{"formula": "a regular Si-O bond near the interface of amorphous Al2O3 on amorphous SiO2", "case": "0.4 Å into the amorphous Al2O3 from interface 1, total charge 0, reaction: among the atoms of Si-O + a free H atom, a step that breaks Al-O, Al-O and Al-O and forms Al-O and O-H", "xc": "DFT-r2SCAN", "remark": "one path at one site in one model; not checked against measurements", "IS energy w.r.t. neutral site + H atom at infinite separation [eV]": -0.14, "product-state energy relative to the neutral site and a H atom in vacuum [eV]": 1.08}
{"formula": "O vacancy near the SiO2/polar-GaN interfaces", "case": "6.1 Å into the amorphous SiO2 from interface 1, the Ga face, (0001), of GaN against SiO2, total charge 0, reaction: Si-Si + a free H atom → Si• + H-Si, or a bridge of H", "xc": "LC-ωPBE", "remark": "one path at one site in one model; the start is hardly a minimum; not checked against measurements", "IS energy w.r.t. neutral site + H atom at infinite separation [eV]": 0.06}
{"formula": "O vacancy near the interface of SiO2 on Si0.75Ge0.25(001) strained to Si", "case": "5.7 Å into the amorphous SiO2 from interface 1, total charge 0, reaction: Si-Si + a free H atom → Si• + H-Si, or a bridge of H", "xc": "r²SCAN+rVV10", "remark": "one path at one site in one model; the start is hardly a minimum; not checked against measurements", "IS energy w.r.t. neutral site + H atom at infinite separation [eV]": -0.16}